DFT results

Task: estimate the r²SCAN result for Ga diffusion along the Σ7 (21-30)[0001] symmetric tilt grain boundary in hcp Ru (remark: this method missed its lab check).
Answer: ΔE for moving the solute from its most stable bulk Ru site to the segregation site (negative = downhill) -0.88 eV